crystal	space group	system	method	single-crystal elastic constant C44 [GPa]	Voigt-Reuss-Hill Poisson ratio ν_VRH	isotropic aggregate V_P [km s⁻¹]	polycrystalline shear wave velocity [km s⁻¹]	Debye temperature from elastic wave velocities [K]
FeNi5As	P4/mmm	-	PET-OMat-S (machine-learned potential)	93.14	0.321	5.628	2.888	419.4
sodium magnesium zinc fluoride (Na₂MgZnF₆)	R3	-	SevenNet-0 (machine-learned potential)	27.81	0.300	5.452	2.916	417.4
Ge1 Hg2 P4 Si1	I-4	-	PET-OMAD-S+D3(BJ) (machine-learned potential)	49.18	0.312	4.665	2.438	295.0
titanium vanadium molybdenum nitride (Ti₃VMoN₅)	R3m	-	MACE-MPA-0 (machine-learned potential)	160.2	0.294	8.166	4.410	692.1
ScPt₆Zn intermetallic	P4/mmm	-	SevenNet-l3i5 (machine-learned potential)	77.39	0.355	4.141	1.961	262.1
Ca3Ta2O3Se4	P63	on the lattice of Ca3Ta2O3S4	SevenNet-l3i5 (machine-learned potential)	30.20	0.358	4.121	1.936	243.6
hafnium zirconium oxide (Hf₃Zr₂O₁₀)	R-3m	-	PET-OMat-S (machine-learned potential)	171.3	0.299	6.610	3.537	529.1
strontium aluminum phosphide (SrAl₂P₂)	P6₃/mmc	-	GGA-PBEsol	41.26	0.232	6.479	3.828	448.0